| Compound | Space group | Theory | Remark | Formation energy [eV/atom] |
|---|---|---|---|---|
| Li2HgSiSe3Te | Cm | r2SCAN+rVV10 | doubtful: it includes the strain energy of another functional's geometry | -0.74 |
| Sn2Si3 | C2/m | PET-OMat-S (machine-learned potential) | - | 0.12 |
| Ti2TaSi3 | Pmmm | PBEsol | - | -0.47 |
| ScMnCo4 | F-43m | GAM | - | -0.15 |
| Ca2AuN | R3m | PBEsol | - | -0.80 |
| Ba3CaAu | Pm-3m | r²SCAN | - | -0.30 |
| BaLaZn2Ga2 | P-3m1 | HSE06 | - | -0.51 |
| TiTa2Si2 | P4/mbm | r2SCAN-L | - | -0.63 |
| Ca2LaLu | P4mm | r²SCAN | - | 0.07 |
| Sc2In3N5 | Imm2 | r²SCAN | - | -0.79 |
| Zn3Ag3Al2 | P-62m | PET-OMAD-S (machine-learned potential) | - | 0.02 |
| Ir2InSn | P4/mmm | LAK | - | -0.06 |
| Cs2MgCdBr6 | Fm-3m | PET-MAD-S 1.6 (machine-learned potential) | - | -1.79 |
| In3NbO4 | Imm2 | WC | - | -1.58 |
| Nb2W3 | R-3m | HSE06 | - | -0.07 |
| CaRh2Zn2B | P4/mmm | r²SCAN | - | -0.53 |
| BaMgCu2 | R3m | HSE06 | - | -0.02 |
| In2Ga2BNP4 | Cm | PET-OMAD-S (machine-learned potential) | - | -0.15 |
| YRh2Sn | I4/mmm | vdW-DF2 | - | -0.72 |
| K2ScSbTe2S2 | P2/m | vdW-DF2 | doubtful: it includes the strain energy of another functional's geometry | -1.14 |
| TlSeS | P21/c | PET-MAD-S 1.6 (machine-learned potential) | - | -0.12 |
| W3SnS6Se2 | P3m1 | r2SCAN+D3(BJ)-ATM+SOC | doubtful: it includes the strain energy of another functional's geometry | -0.63 |
| Ga3AlP3Sb | Cm | HSE06 | - | -0.45 |
| ScGaAl2N4 | Pmm2 | r²SCAN | - | -1.37 |
| TiRuIrIn | F-43m | PBEsol | - | -0.52 |
| Al4BiAsSb2 | R3m | PBEsol | - | -0.10 |
| Li8Po3Te | Pm-3m | PBEsol | - | -0.89 |
| Ga3Al2P2Bi3 | R3m | HSE06 | doubtful: it includes the strain energy of another functional's geometry | -0.16 |
| YZrNi4Ga2 | P-6m2 | MACE-MPA-0 (machine-learned potential) | - | -0.57 |
| Rb3KS2 | P-4m2 | WC | - | -1.20 |
| Sc2InN3 | Pmmm | r²SCAN | - | -1.40 |
| TaW3Nb2 | Cmm2 | SOGGA | - | -0.03 |